Formula	System	Theory	Remark	Result
amorphous InGaZnO4	O atom (of a hydroxyl; neighbours Zn at 1.98 Å (which has 5 O), Zn at 2.14 Å (5 O), In at 2.36 Å (6 O); H at 0.967 Å; 0.97 Å from the defect) at interstitial H (charge -1; as a hydroxyl; nearest metals Zn at 2.5 Å, Zn at 2.5 Å, Ga at 2.7 Å, In at 2.9 Å and Ga at 3.0 Å)	HSE06 on r2SCAN geometries	such values missed their lab check; a learned potential made the glass; it may ionize in a larger cell; metals trap two of the electrons, and in HSE06 such forms are almost never as stable as charge +1	nuclear quadrupole coupling constant C_Q of ¹⁷O -6.54 MHz; EFG tensor asymmetry 0.23
amorphous InGaZnO_x (In/Ga/Zn molar ratio 2/1/2)	O atom (bonded to 1 In, 1 Ga and 2 Zn at 1.95 to 2.16 Å), defect-free, quenched sample 4	LAK on r2SCAN geometries	such values missed their lab check; a learned potential made the glass; the sign means little, as η is near 1	nuclear quadrupole coupling constant C_Q of ¹⁷O 1.63 MHz
amorphous In-Ga-Zn oxide (In:Ga:Zn = 1:1:2)	O atom (bonded to 1 Ga and 2 Zn; 3.44 Å from the defect) at an O vacancy holding one H (charge -1; as H on metal; the missing O was bonded to 2 Ga and 1 Zn; nearest metals In at 1.8 Å, Zn at 2.1 Å, Ga at 2.7 Å, In at 3.0 Å and Ga at 3.1 Å)	r²SCAN	such values missed their lab check; a learned potential made the glass; it may ionize in a larger cell; metals trap two of the electrons, and in HSE06 such forms are almost never as stable as charge +1	nuclear quadrupole coupling constant C_Q of ¹⁷O 5.54 MHz; EFG tensor asymmetry 0.35
amorphous InGaZnO_x (In/Ga/Zn molar ratio 4/1/1)	O atom (bonded to 2 In and 2 Ga; 2.59 Å from the defect) at an O vacancy holding one H (charge +1; as H on metal; the missing O was bonded to 3 In and 1 Ga; nearest metals In at 2.2 Å, In at 2.3 Å, Zn at 2.8 Å, In at 2.8 Å and Ga at 3.3 Å)	HSE06 on r2SCAN geometries	such values missed their lab check; a learned potential made the glass	nuclear quadrupole coupling constant C_Q of ¹⁷O -2.59 MHz